Formula	Method	Remark	Result
hexagonal AlN(10-10)/tetragonal MnF2(100) junction	r2SCAN+rVV10	-	work of separation 1.70 J/m²; shortest distance across 1.76 Å; interface dipole -0.353 eV
cubic NaBr(110)/rhombohedral NaErS2(10-14) stack	r2SCAN+rVV10 with HSE06 band edges	4f levels left out	valence offset (film less substrate) -1.44 eV; conduction offset (film less substrate) 0.763 eV
vertical BiOBr/WSi2N4 heterostructure of monolayers	r2SCAN+rVV10	-	binding energy 15.8 meV/Å²; spacing 3.39 Å; interface dipole 0.0268 eV
Be3Ir on amorphous HfO2	r2SCAN	a learned potential made the glass; this method failed a lab check: effective work function on HfO₂	effective work function 3.62 eV